* Rh at the Σ3 (111)[1-10] symmetric tilt grain boundary in fcc Cu, one solute atom per 0.66 nm²: RPBE (remark: the same calculation in r2SCAN missed its lab check) E_seg,min (from a bulk Cu substitutional site, negative if bound) 0.03 eV